DFT results

According to r2SCAN, BaMgBiH in P4/nmm, no. 129 has a conduction-band effective mass of 0.34 mₑ. According to r2SCAN, YSc2AlN4 in R3m has a conduction-band effective mass of 0.30 mₑ. At the AM05 level, Hf2P2Se in P-3m1 shows a conduction-band effective mass of 0.29 mₑ. According to r2SCAN, AgTl2GaF6 in P-3m1, no. 164 has a conduction-band effective mass of 0.69 mₑ.